Calculated properties

BEEF-vdW gives the Al₂In₄Sr₃(010) surface [C2/m] (film thickness 9.7 Å) a density of states within about 0.2 eV of the Fermi energy of 0.651 states/eV per atom.
HISS gives the Al₃La₃Si₂Zn(101̄0) surface [P6̄2m] (film thickness 18.7 Å) a density of states within about 0.2 eV of the Fermi energy of 0.251 states/eV per atom.
r2SCAN gives In₅NiY₃ [P6̄2m] a density of states within about 0.2 eV of the Fermi energy of 0.317 states/eV per atom.
r2SCAN gives the Co₂Ni₂Ru₃(010) surface [Cm] (film thickness 5.1 Å) a density of states within about 0.2 eV of the Fermi energy of 1.206 states/eV per atom, a spin polarization near EF of -12.10 % and a largest atomic spin magnetic moment of 1.962 μB.